Within r2SCAN+rVV10, Gd,Sc-codoped polar orthorhombic (Pca2_1) ZrO2 with Gd on 3.12% and Sc on 3.12% of the cation sites and compensating vacancies on 1.56% of the O sites (mechanically free, single Zr30GdScO63 SQS, monodomain, long axis as 1, polarization as 3, sign of P taken from the fluorite reference) (remark: not checked against measurements) is found to have a piezoelectric constant d33 of -2.5 pm/V, a piezoelectric constant d31 of -1.8 pm/V, a piezoelectric constant d32 of -2.9 pm/V, a piezoelectric constant d15 of -2.5 pm/V, a piezoelectric constant d24 of 9.1 pm/V and a piezoelectric constant d33,f of a clamped film (along c) of -4.01 pm/V. wurtzite-structure ZnO with 4.17% of its cation sites occupied by Be (zero stress, single Zn46Be2O48 SQS, monodomain state) was studied in PBEsol (remark: the same calculation in r2SCAN+rVV10 missed its lab check), where its piezoelectric constant d33 equals 11.0 pm/V, its piezoelectric constant d31 equals -5.6 pm/V, its piezoelectric constant d15 equals -12.9 pm/V and its piezoelectric constant d33,f of a clamped film (along c) equals 5.48 pm/V. Within r2SCAN+rVV10, wurtzite-structure AlN with 16.7% of its cation sites occupied by In (zero stress, single Al40In8N48 SQS, monodomain state) (remark: this method missed its lab check) is found to have a piezoelectric constant d33 of 5.1 pm/V, a piezoelectric constant d31 of -2.3 pm/V, a piezoelectric constant d15 of -3.4 pm/V and a piezoelectric constant d33,f of a clamped film (along c) of 3.80 pm/V. wurtzite-structure GaN containing 25 at.% calcium and 25 at.% silicon relative to total cations (zero stress, single Ga24Ca12Si12N48 SQS, monodomain state) was studied in HSE06 (remark: the same calculation in r2SCAN+rVV10 missed its lab check), where its piezoelectric constant d33 equals 7.0 pm/V, its piezoelectric constant d31 equals -2.9 pm/V, its piezoelectric constant d15 equals -2.6 pm/V and its piezoelectric constant d33,f of a clamped film (along c) equals 4.72 pm/V. Within r2SCAN, wurtzite GaN with In on 4.17% of the cation sites (stress-free, one quasi-random Ga46In2N48 cell, single domain) (remark: the same calculation in r2SCAN+rVV10 missed its lab check) is found to have a piezoelectric constant d33 of 2.6 pm/V, a piezoelectric constant d31 of -1.4 pm/V, a piezoelectric constant d15 of -3.1 pm/V and a piezoelectric constant d33,f of a clamped film (along c) of 1.93 pm/V. Within LDA, wurtzite AlN with Sc on 25% of the cation sites (stress-free, one quasi-random Al36Sc12N48 cell, single domain) is found to have a piezoelectric constant d33 of 19.2 pm/V, a piezoelectric constant d31 of -7.0 pm/V, a piezoelectric constant d15 of -2.8 pm/V and a piezoelectric constant d33,f of a clamped film (along c) of 10.84 pm/V. Within r2SCAN+rVV10, the polar o-phase of ZrO2 (Pca2_1) with Ge substituting 6.25% of the cations and 3.12% of the O sites left vacant without charge compensation (mechanically free, single Zr30Ge2O62 SQS, monodomain, long axis as 1, polarization as 3, sign of P taken from the fluorite reference) (remark: not checked against measurements; functionals disagree widely) is found to have a piezoelectric constant d33 of -3.9 pm/V and a piezoelectric constant d33,f of a clamped film (along c) of -6.17 pm/V. Within LDA, wurtzite-structure ZnO with 33.3% of its cation sites occupied by Mg (zero stress, single Zn32Mg16O48 SQS, monodomain state) (remark: the same calculation in r2SCAN+rVV10 missed its lab check) is found to have a piezoelectric constant d33 of 14.7 pm/V, a piezoelectric constant d31 of -6.9 pm/V, a piezoelectric constant d15 of -11.9 pm/V and a piezoelectric constant d33,f of a clamped film (along c) of 7.02 pm/V. wurtzite AlN with Sc on 16.7% of the cation sites, with the dopants filling adjacent basal planes in turn (stress-free, Al40Sc8N48 cell, single domain) was studied in PBEsol, where its piezoelectric constant d33 equals 8.5 pm/V, its piezoelectric constant d31 equals -3.5 pm/V, its piezoelectric constant d15 equals -4.2 pm/V and its piezoelectric constant d33,f of a clamped film (along c) equals 5.64 pm/V. Within LDA, Si-alloyed polar Pca2₁ Hf0.5Zr0.5O2 with Si on 3.12% of cation sites (mechanically free, single Zr16Hf15SiO64 SQS, monodomain, long axis as 1, polarization as 3, sign of P taken from the fluorite reference) (remark: not checked against measurements) is found to have a piezoelectric constant d33 of -2.6 pm/V, a piezoelectric constant d31 of -1.1 pm/V, a piezoelectric constant d32 of -2.4 pm/V, a piezoelectric constant d15 of -1.3 pm/V, a piezoelectric constant d24 of 8.7 pm/V and a piezoelectric constant d33,f of a clamped film (along c) of -3.88 pm/V. Within LDA, wurtzite Al0.75Sc0.25N alloyed with Ca at 2.08% of the metal sites and O at 2.08% of the non-metal sites (zero stress, single Al35Sc12CaN47O SQS, monodomain state) (remark: the same calculation in r2SCAN+rVV10 missed its lab check) is found to have a piezoelectric constant d33 of 20.6 pm/V, a piezoelectric constant d31 of -7.6 pm/V, a piezoelectric constant d15 of -3.3 pm/V and a piezoelectric constant d33,f of a clamped film (along c) of 11.37 pm/V. Within LDA, HfO2:Zr in the polar orthorhombic phase at 25% cation substitution, the dopants filling adjacent (010) cation planes in turn (fully relaxed (zero stress), Hf24Zr8O64 supercell, single ferroelectric domain, Voigt axes 1 ∥ long lattice vector and 3 ∥ P counted from fluorite) (remark: not checked against measurements) is found to have a piezoelectric constant d33 of -2.8 pm/V, a piezoelectric constant d31 of -1.2 pm/V, a piezoelectric constant d32 of -2.0 pm/V, a piezoelectric constant d15 of -1.7 pm/V, a piezoelectric constant d24 of 7.7 pm/V and a piezoelectric constant d33,f of a clamped film (along c) of -3.93 pm/V. Cr-doped polar orthorhombic HfO2 (Pca2₁) with Cr on 6.25% of cation sites and charge-compensating vacancies on 1.56% of O sites (mechanically free, single Hf30Cr2O63 SQS, monodomain, long axis as 1, polarization as 3, sign of P taken from the fluorite reference) was studied in r2SCAN (remark: not checked against measurements), where its piezoelectric constant d33 equals -2.3 pm/V, its piezoelectric constant d31 equals -3.4 pm/V, its piezoelectric constant d32 equals -1.3 pm/V, its piezoelectric constant d15 equals -4.1 pm/V, its piezoelectric constant d24 equals 5.4 pm/V and its piezoelectric constant d33,f of a clamped film (along c) equals -3.59 pm/V. Within r2SCAN+rVV10, Ga0.75Sc0.25N (wurtzite, compensated vacancies, cation sites 4.17% vacant, N sites 4.17% vacant) (zero stress, single Ga34Sc12N46 SQS, monodomain state) (remark: this method missed its lab check) is found to have a piezoelectric constant d33 of 6.2 pm/V, a piezoelectric constant d31 of -4.0 pm/V, a piezoelectric constant d15 of -8.8 pm/V and a piezoelectric constant d33,f of a clamped film (along c) of 3.34 pm/V. Within LDA, Y,Ti-codoped polar orthorhombic (Pca2_1) HfO2 with Y on 12.5% and Ti on 6.25% of the cation sites and compensating vacancies on 3.12% of the O sites (mechanically free, single Hf26Y4Ti2O62 SQS, monodomain, long axis as 1, polarization as 3, sign of P taken from the fluorite reference) (remark: not checked against measurements; the polar phase is strongly distorted) is found to have a piezoelectric constant d33 of -1.3 pm/V, a piezoelectric constant d31 of 0.0 pm/V, a piezoelectric constant d32 of -1.0 pm/V, a piezoelectric constant d15 of 1.1 pm/V, a piezoelectric constant d24 of 10.3 pm/V and a piezoelectric constant d33,f of a clamped film (along c) of -1.62 pm/V. Sb-doped polar orthorhombic Hf0.5Zr0.5O2 (Pca2₁) with Sb on 18.8% of cation sites and charge-compensating vacancies on 4.69% of O sites (mechanically free, single Hf13Zr13Sb6O61 SQS, monodomain, long axis as 1, polarization as 3, sign of P taken from the fluorite reference) was studied in LDA (remark: not checked against measurements; uncertain, as one strain is very soft), where its piezoelectric constant d33 equals -1.8 pm/V, its piezoelectric constant d31 equals -2.5 pm/V, its piezoelectric constant d32 equals -2.6 pm/V, its piezoelectric constant d15 equals -4.4 pm/V and its piezoelectric constant d24 equals 6.2 pm/V. wurtzite-structure GaN containing 12.5 at.% lithium and 25 at.% hafnium relative to total cations (zero stress, single Ga30Hf12Li6N48 SQS, monodomain state) was studied in PBEsol (remark: the same calculation in r2SCAN+rVV10 missed its lab check), where its piezoelectric constant d33 equals 34.6 pm/V, its piezoelectric constant d31 equals -11.3 pm/V, its piezoelectric constant d15 equals -2.7 pm/V and its piezoelectric constant d33,f of a clamped film (along c) equals 18.94 pm/V. Within PBEsol, wurtzite GaN with a Sc cation site fraction of 25% and every dopant column along c fully occupied (σ = 0, Ga36Sc12N48 supercell, monodomain) (remark: the same calculation in r2SCAN+rVV10 missed its lab check) is found to have a piezoelectric constant d33 of 7.7 pm/V, a piezoelectric constant d31 of -3.2 pm/V, a piezoelectric constant d15 of -3.7 pm/V and a piezoelectric constant d33,f of a clamped film (along c) of 5.01 pm/V. Ni-doped polar orthorhombic HfO2 (Pca2₁) with Ni on 3.12% of cation sites and charge-compensating vacancies on 1.56% of O sites (mechanically free, single Hf31NiO63 SQS, monodomain, long axis as 1, polarization as 3, sign of P taken from the fluorite reference) was studied in HSE06 (remark: not checked against measurements), where its piezoelectric constant d33 equals -1.4 pm/V, its piezoelectric constant d31 equals -3.8 pm/V, its piezoelectric constant d32 equals -1.6 pm/V, its piezoelectric constant d15 equals -3.6 pm/V, its piezoelectric constant d24 equals 5.5 pm/V and its piezoelectric constant d33,f of a clamped film (along c) equals -2.91 pm/V. Within LDA, wurtzite-structure Al0.67Sc0.33N with 12.5% anion-site occupancy by oxygen and 4.17% charge-compensating metal-site vacancies (zero stress, single Al30Sc16N42O6 SQS, monodomain state) (remark: the same calculation in r2SCAN+rVV10 missed its lab check) is found to have a piezoelectric constant d33 of 32.2 pm/V, a piezoelectric constant d31 of -11.0 pm/V, a piezoelectric constant d15 of -2.4 pm/V and a piezoelectric constant d33,f of a clamped film (along c) of 16.16 pm/V. Within r2SCAN, wurtzite BeO with Zn on 8.33% of the cation sites (stress-free, one quasi-random Be44Zn4O48 cell, single domain) (remark: not checked against measurements) is found to have a piezoelectric constant d33 of 1.0 pm/V, a piezoelectric constant d31 of -0.6 pm/V, a piezoelectric constant d15 of -0.5 pm/V and a piezoelectric constant d33,f of a clamped film (along c) of 0.79 pm/V. Within r2SCAN+rVV10, GaN in the wurtzite structure (stress-free, single domain) (remark: not checked against measurements) is found to have a piezoelectric constant d33 of 2.6 pm/V, a piezoelectric constant d31 of -1.4 pm/V, a piezoelectric constant d15 of -3.2 pm/V and a piezoelectric constant d33,f of a clamped film (along c) of 1.96 pm/V. Within r2SCAN, Ti-alloyed polar Pca2₁ HfO2 with Ti on 6.25% of cation sites (mechanically free, single Hf30Ti2O64 SQS, monodomain, long axis as 1, polarization as 3, sign of P taken from the fluorite reference) (remark: not checked against measurements) is found to have a piezoelectric constant d33 of -1.9 pm/V, a piezoelectric constant d31 of -7.3 pm/V, a piezoelectric constant d32 of -2.1 pm/V, a piezoelectric constant d15 of -6.3 pm/V, a piezoelectric constant d24 of 6.1 pm/V and a piezoelectric constant d33,f of a clamped film (along c) of -4.08 pm/V. Within LDA, polar orthorhombic (Pca21) ZrO2 with Zn on 3.12% of the cation sites and W on 3.12% of the cation sites (stress-free, one quasi-random Zr30ZnWO64 cell, single domain, axis 1 the long one and 3 along the polarization as counted from fluorite) (remark: not checked against measurements) is found to have a piezoelectric constant d33 of -3.4 pm/V, a piezoelectric constant d31 of -1.9 pm/V, a piezoelectric constant d32 of -2.8 pm/V, a piezoelectric constant d15 of -2.4 pm/V, a piezoelectric constant d24 of 9.0 pm/V and a piezoelectric constant d33,f of a clamped film (along c) of -5.05 pm/V. wurtzite-structure AlN containing 4.17 at.% beryllium and 4.17 at.% hafnium relative to total cations (zero stress, single Al44Be2Hf2N48 SQS, monodomain state) was studied in r2SCAN+rVV10 (remark: this method missed its lab check), where its piezoelectric constant d33 equals 6.2 pm/V, its piezoelectric constant d31 equals -2.5 pm/V, its piezoelectric constant d15 equals -2.4 pm/V and its piezoelectric constant d33,f of a clamped film (along c) equals 4.62 pm/V. Within LDA, wurtzite-structure GaN containing 8.33 at.% zinc and 8.33 at.% hafnium relative to total cations (zero stress, single Ga40Zn4Hf4N48 SQS, monodomain state) (remark: the same calculation in r2SCAN+rVV10 missed its lab check) is found to have a piezoelectric constant d33 of 5.2 pm/V, a piezoelectric constant d31 of -2.4 pm/V, a piezoelectric constant d15 of -3.6 pm/V and a piezoelectric constant d33,f of a clamped film (along c) of 3.60 pm/V. Within HSE06, wurtzite-structure ZnO containing 4.17 at.% lithium and 4.17 at.% scandium relative to total cations (zero stress, single Zn44Li2Sc2O48 SQS, monodomain state) (remark: the same calculation in r2SCAN+rVV10 missed its lab check) is found to have a piezoelectric constant d33 of 11.6 pm/V, a piezoelectric constant d31 of -5.4 pm/V, a piezoelectric constant d15 of -9.9 pm/V and a piezoelectric constant d33,f of a clamped film (along c) of 6.20 pm/V. Within r2SCAN, wurtzite-structure ZnO with 4.17% of its cation sites occupied by Sr (zero stress, single Zn46Sr2O48 SQS, monodomain state) (remark: the same calculation in r2SCAN+rVV10 missed its lab check) is found to have a piezoelectric constant d33 of 13.3 pm/V, a piezoelectric constant d31 of -6.4 pm/V, a piezoelectric constant d15 of -13.9 pm/V and a piezoelectric constant d33,f of a clamped film (along c) of 6.33 pm/V. Within LDA, wurtzite Al0.75Sc0.25N with Ca on 2.08% of the cation sites and Si on 2.08% of the cation sites (stress-free, one quasi-random Al34Sc12SiCaN48 cell, single domain) (remark: the same calculation in r2SCAN+rVV10 missed its lab check) is found to have a piezoelectric constant d33 of 17.9 pm/V, a piezoelectric constant d31 of -6.7 pm/V, a piezoelectric constant d15 of -3.4 pm/V and a piezoelectric constant d33,f of a clamped film (along c) of 10.17 pm/V. polar orthorhombic (Pca21) ZrO2 with S on 6.25% of the anion sites (stress-free, Zr32O60S4 cell, single domain, axis 1 the long one and 3 along the polarization as counted from fluorite) was studied in r2SCAN (remark: not checked against measurements), where its piezoelectric constant d33 equals -2.6 pm/V, its piezoelectric constant d31 equals -1.1 pm/V, its piezoelectric constant d32 equals -5.9 pm/V, its piezoelectric constant d15 equals -4.5 pm/V, its piezoelectric constant d24 equals 10.0 pm/V and its piezoelectric constant d33,f of a clamped film (along c) equals -5.12 pm/V. Within PBEsol, wurtzite-structure AlN with 50% of its cation sites occupied by Lu (zero stress, single Al24Lu24N48 SQS, monodomain state) (remark: the same calculation in r2SCAN+rVV10 missed its lab check) is found to have a piezoelectric constant d33 of 49.7 pm/V, a piezoelectric constant d31 of -19.0 pm/V, a piezoelectric constant d15 of -2.2 pm/V and a piezoelectric constant d33,f of a clamped film (along c) of 18.49 pm/V. wurtzite-structure Al0.75Sc0.25N with 16.7% of its cation sites occupied by La (zero stress, single Al28Sc12La8N48 SQS, monodomain state) was studied in PBEsol (remark: the same calculation in r2SCAN+rVV10 missed its lab check), where its piezoelectric constant d33 equals 22.4 pm/V, its piezoelectric constant d31 equals -9.7 pm/V, its piezoelectric constant d15 equals -9.3 pm/V and its piezoelectric constant d33,f of a clamped film (along c) equals 11.07 pm/V.